Simulation summary

Task: estimate the MACE-MPA-0+D3(BJ) (machine-learned potential) result for Li2TaNbO6 (R3).
Answer: V/N 11 Å³ per atom

Task: estimate the DFT-PBEsol result for InGaSbBi (R3m, #160).
Answer: V/N 33 Å³ per atom